{"compound": "Ba2AlTaO6", "space_group": "R-3m", "method": "DFT-r2SCAN", "mean on site force constant (Ba) [N/m]": 112, "mean on site force constant (Al) [N/m]": 273, "mean on site force constant (Ta) [N/m]": 547, "mean on site force constant (O) [N/m]": 199}
{"compound": "HgAg2SiTe3Se", "space_group": "Cm", "method": "r²SCAN+rVV10", "mean on site force constant (Ag) [N/m]": 54, "mean on site force constant (Hg) [N/m]": 60, "mean on site force constant (Si) [N/m]": 186, "mean on site force constant (Te) [N/m]": 116, "mean on site force constant (Se) [N/m]": 123}
{"compound": "intermetallic Y2MgCu2", "space_group": "P4/mbm", "method": "DFT-r2SCAN", "mean on site force constant (Y) [N/m]": 79, "mean on site force constant (Mg) [N/m]": 54, "mean on site force constant (Cu) [N/m]": 60}
{"compound": "KEuSiS4", "space_group": "P21", "method": "DFT-r2SCAN", "mean on site force constant (K) [N/m]": 20, "mean on site force constant (Eu) [N/m]": 104, "mean on site force constant (Si) [N/m]": 295, "mean on site force constant (S) [N/m]": 127}
{"compound": "potassium copper silver arsenide (K4CuAgAs2)", "space_group": "C2/m", "method": "r²SCAN+rVV10", "mean on site force constant (K) [N/m]": 29, "mean on site force constant (Cu) [N/m]": 82, "mean on site force constant (Ag) [N/m]": 75, "mean on site force constant (As) [N/m]": 98}
{"compound": "SrMg3(P2O7)2", "space_group": "P21/c", "method": "DFT-r2SCAN", "mean on site force constant (Sr) [N/m]": 94, "mean on site force constant (Mg) [N/m]": 152, "mean on site force constant (P) [N/m]": 1051, "mean on site force constant (O) [N/m]": 371}
{"compound": "trichromium silicide", "space_group": "Pm-3n", "method": "DFT-r2SCAN", "mean on site force constant (Cr) [N/m]": 227, "mean on site force constant (Si) [N/m]": 217}
{"compound": "BaMn(PO4)2", "space_group": "C2/m", "method": "r²SCAN+U", "mean on site force constant (Ba) [N/m]": 83, "mean on site force constant (Mn) [N/m]": 497, "mean on site force constant (P) [N/m]": 959, "mean on site force constant (O) [N/m]": 344}
{"compound": "Na6Mg(SO4)4", "space_group": "P21/c", "method": "DFT-r2SCAN", "mean on site force constant (Na) [N/m]": 51, "mean on site force constant (Mg) [N/m]": 152, "mean on site force constant (S) [N/m]": 1270, "mean on site force constant (O) [N/m]": 366}
{"compound": "ordered Mg0.125Zn0.875Se", "space_group": "F-43m", "method": "DFT-r2SCAN", "mean on site force constant (Mg) [N/m]": 114, "mean on site force constant (Zn) [N/m]": 96, "mean on site force constant (Se) [N/m]": 136}
{"compound": "barium silver tantalum oxide (Ba2AgTaO6)", "space_group": "Fm-3m", "method": "DFT-r2SCAN", "mean on site force constant (Ag) [N/m]": 255, "mean on site force constant (Ba) [N/m]": 90, "mean on site force constant (Ta) [N/m]": 401, "mean on site force constant (O) [N/m]": 151}
{"compound": "mercury cadmium selenide (HgCd2Se3)", "space_group": "Cc", "method": "r²SCAN+rVV10", "mean on site force constant (Hg) [N/m]": 68, "mean on site force constant (Cd) [N/m]": 88, "mean on site force constant (Se) [N/m]": 115}